Computed values

Formula & Symmetry & Functional & Volume [Å³/atom] \\
\hline
V2Ti3Hf2N7 & R3m & PET-OMat-S (machine-learned potential) & 10.0 \\